Calculated properties

optB86b-vdW on r²SCAN geometries predicts that vacancy-assisted Sn migration in TiTaN2 (I4_1/amd) (ordered-alloy cell, substitutional defect at N as a complex with a N monovacancy) (remark: not checked against measurements; activation energies built on it missed their lab check) has a diffusion barrier along [010] of 2.47 eV, an upper bound on the migration barrier for three-dimensional diffusion of 2.55 eV and a highest saddle-point energy for solute jumps, relative to the most stable solute–vacancy pair of 1.19 eV.
r²SCAN on HSE06 geometries gives N on B's site in h-BN (P63/mmc) (at the measured lattice, charge -1, spin 1/2, about Cs symmetry, nucleus: N with 1 N at 1.42 Å and 2 B at 1.43 to 1.47 Å, 1.42 Å from the atom with the most spin, mean of 2 alike) (remark: a lower, rearranged state exists) a ¹⁴N nuclear quadrupole coupling constant of 3.70 MHz and a spin density integrated over the atom's Voronoi cell of 0.015 electrons.
r²SCAN+rVV10//rev-vdW-DF2 gives the CH3CH(CH2)CH3 adsorbate on the Al/Ru-terminated RuAl(110) facet (remark: the same calculation in rev-vdW-DF2 missed its lab check; the slab's lower magnetic state isn't used) a ΔEf [CH4(g)/H2(g) reference] of 1.90 eV.
r²SCAN ΔSCF on r²SCAN+rVV10 geometries gives a surface Mg atom (bonded to 5 O, and to O of the adsorbate; 0.1 Å above the adsorbate-free surface's top heavy atom) beside intact adsorbed iPrOH on MgO(100) (clean surface) (θ = 0.71 nm⁻²) a Mg 2p3/2 binding energy shift relative to the substrate peak of 0.54 eV, a Mg 2p3/2 CLS in the initial-state approximation, relative to the substrate peak of 0.33 eV and a final-state (screening) contribution to the Mg 2p3/2 binding energy shift from the substrate line of 0.21 eV.
RPBE//r²SCAN+rVV10 predicts that the etch step (*O)SiF3 + HCl(g) → *OH + SiClF3(g) (HCl breaking the last Si-O back bond; once the site has reacted with 2 HF) on non-crystalline SiO2 bearing 4.1 fluorine atoms per nm² (Si site with initial Si-F bond lengths of 1.56, 1.57 and 1.57 Å and Si-O of 1.60 Å, cleavage of the 1.60 Å bond, 1.45 nm² surface cell) (remark: not checked against measurements; one patch of a glass that a learned potential made; one site of one small amorphous model; the surface is metastable, as it has a lower form) has an adsorption energy E_ads before reaction (negative = exothermic) of 0.19 eV, a net energy change from isolated reactants to isolated products of -0.13 eV, a reaction energy ΔEr (free reactants to adsorbed products, desorption excluded) of 0.26 eV and a desorption energy of the gas-phase product of -0.38 eV.
r²SCAN-D4/SMD//B3LYP-D4 predicts that HF-mediated Ge–O cleavage of Ge(OH)3-OSiH3 in water (cluster model for the oxide of SiGe) (plus 2 explicit H2O, etchant conc. 1 M, proceeding associatively) (remark: this method missed its lab check) has a G_rel of the reactant complex (RC) at 25 °C, with the infinitely separated reactants set to zero of 17.2 kJ mol⁻¹, an activation free energy ΔG‡ from the isolated reactants to TS1 at 25 °C (H transfer with formation of the Ge-F bond) of 24.8 kJ mol⁻¹, a Gibbs free energy of the first intermediate (adduct) relative to the separated reactants at 25 °C of 15.2 kJ mol⁻¹, a second-intermediate free energy referenced to the free reactants (adduct, 25 °C) of 13.8 kJ mol⁻¹, a Gibbs free energy of TS3 (Ge-O bond cleavage) relative to the separated reactants at 25 °C of 23.3 kJ mol⁻¹ and a ΔG(separated reactants → product complex) at 25 °C of 16.2 kJ mol⁻¹.
r²SCAN+rVV10//rev-vdW-DF2 predicts that surface decomposition of SiBrI2* to SiBrI* + I* on the Si termination of Mo5Si3(110) (remark: not checked against measurements) has a reaction energy for separately adsorbed reactants and products of -1.17 eV.
harmonic transition-state theory on optB88-vdW//rev-vdW-DF2 gives Ir(100): cyclo[CCCHCH(O)CHCH]* → cyclo[CCCHCCH(O)CH]* + H* (remark: the same calculation in rev-vdW-DF2 missed its lab check on barriers) a log10 of the forward rate constant in s⁻¹ at 200 °C of -0.9, a log10 of the forward rate constant in s⁻¹ at 300 °C of 1.6, a log10 of the forward rate constant in s⁻¹ at 400 °C of 3.4 and a log10 of the reverse rate constant in s⁻¹ at 300 °C, per site at unit coverages of 9.1.
HSE06 ΔSCF gives a Si atom (bonded to 3 C at 1.94 to 1.96 Å; 0.0 Å from the defect's centre; 0.2 Å into the 4H-SiC from the interface) at a Si dangling bond (backed by three C) (charge -1; 0.2 Å into the 4H-SiC from the interface) in a stack of SiO2 film on (1-100)-oriented 4H-SiC (remark: atoms' shifts narrowly missed their lab check; one small model of the interface; the frozen core made Si's shifts 12% too large in test molecules) a XPS binding-energy shift of Si 2p from the same atom's defect-free value of -2.09 eV.
r2SCAN gives vacancy-assisted Au migration in IrSi (Pnma) (Ir-site species + V_Ir pair, cell setting b < a < c, chemical-potential range cut off by elemental precipitation or spontaneous vacancies, stability against other compounds not imposed) (remark: this method missed its lab check; an upper bound; diffusion in real samples may be far faster) an activation energy of diffusion with equilibrium vacancies, Ir-rich of 4.97 eV and an activation energy of diffusion with equilibrium vacancies, Si-rich of 3.51 eV.
LC-ωPBE-D3(BJ)/SMD//B3LYP-D4 predicts that the aqueous cleavage of the Si-N bond of Si(OH)-NH at a corner of the cage Si4(NH)6, whose other corners bear H (a cluster model of silicon nitride) by H3PO4 (3 further explicit waters, etchant at 1 mol/L, associative path) (remark: this method missed its lab check) has a relative Gibbs energy of intermediate 4 (adduct, 25 °C, separated reactants taken as zero) of -41.7 kJ mol⁻¹ and a Gibbs free energy of TS3 (Si-N bond cleavage) relative to the separated reactants at 25 °C of -36.9 kJ mol⁻¹.
ωB97M-V//ωB97X-D3(BJ) predicts that the gas-phase ion-pair formation e⁻ + SbCl2(NMe2) → SbCl2⁻ + NMe2⁺ (rearranged) + e⁻ (remark: not checked against measurements; a ground state's spin is unsure) has a thermochemical threshold Eth(0 K) of 6.24 eV.
ωB97M-V/SMD//B3LYP-D4 predicts that aqueous H2O2/NH3 oxidation of the Si-H bond, with Si(SiH3)2(OH)-H as a cluster model of silicon (nonconcerted oxidation, 3 additional explicit H₂O, 1 M preformed etchant complex) (remark: this method missed its lab check) has a ΔG‡ at 25 °C (maximum rise in G from the reactants or any prior minimum) of 99.9 kJ mol⁻¹ and a log10 of the per-bond transition state theory rate in s⁻¹ at 25 °C with 1 M preformed etchant complex of -4.7.
optB88-vdW//rev-vdW-DF2 predicts that the reaction CO* → C* + O* on Si-terminated NbSi2(10-12) precovered with 11.7 O per nm² (cell cross-section 1.53 nm^2) (remark: the same calculation in rev-vdW-DF2 missed its lab check on clean surfaces' barriers; the surface itself rearranges; the layer rearranges into a higher form than its reference, and a lower one may exist; the layer has a lower arrangement that the search missed; may include a further rebuilding of the surface) has an activation energy from the adsorbed reactant of 0.32 eV.
PBEsol predicts that S on Ta's site at the 1/2⟨111⟩ edge dislocation in Ta (Im-3m) (Burgers vector 1/2⟨111⟩, line along ⟨112⟩, glide plane (110), one defect per 8.0 Å of line) has a shortest interatomic distance to S in the bulk crystal of 2.52 Å and a Lowdin charge of S, bulk of -0.01 e.
rev-vdW-DF2//r²SCAN+rVV10 gives SiMe4 adsorbed on bare In0.5Ga0.5As(110) (molecularly adsorbed at 0.69 per nm²) (remark: the same calculation in r2SCAN+rVV10 missed its lab check; the alloy is an ordered stand-in) a ΔE_ads (negative means binding) of -0.40 eV.